Within PBEsol, Pt6Cd3Ag (space group Pm) is found to have an average DOS within approximately ±0.4 eV of the Fermi level of 0.548 states/eV per atom, a Voigt–Reuss–Hill shear modulus of 57.08 GPa, a Young's modulus (Voigt–Reuss–Hill average) of 156.2 GPa, a frequency of the highest optical mode at Γ in the computed cell of 210.3 cm⁻¹, a mixing energy relative to Pt3Ag2 and Pt3Cd2 in the R-3m structure of -18.77 meV atom⁻¹ and a Poisson's ratio (Voigt–Reuss–Hill average) of 0.368.
AgZnCa3Ba (space group Imm2, No. 44) was studied in MS-B86bl, where its average DOS within approximately ±0.4 eV of the Fermi level equals 0.854 states/eV per atom.